DFT results

Crystal & Space group & Case & Method & Surface energy [J/m²] \\
\hline
B2 YZn & Pm-3m, No. 221 & (100) slab & r2SCAN & 1.40 \\
ThNi2Sn2 & P4/nmm, No. 129 & (201) slab, spin polarization neglected & r2SCAN & 1.36 \\
Zr4Rh2N & Fd-3m, No. 227 & (211) slab & PBEsol & 2.16 \\
Zr4Co2In5 & P2/m, No. 10 & (20-1) slab, spin polarization neglected & PBEsol & 1.35 \\
Zr2AuZn16 & R3m & (10-11) surface & r2SCAN & 1.27 \\
Gd3Ta12SbO36 & Cm, No. 8 & (010) slab & r2SCAN & 1.08 \\
PuFeAl4 & Pmma, No. 51 & (211) slab & r2SCAN & 1.48 \\
ZrTi2S & Cmcm, No. 63 & (001) slab & r2SCAN & 2.00 \\
K2HfSe3 & C2/m, No. 12 & (010) slab & r²SCAN+rVV10 & 0.49 \\
As14Te13S8 & R-3 & (0001) surface & r²SCAN+rVV10 & 0.17 \\
SrRhPb & C2/m, No. 12 & (100) slab & r2SCAN & 0.48 \\
ScZrC2 & R-3m, No. 166 & (10-17) slab & r2SCAN & 1.82 \\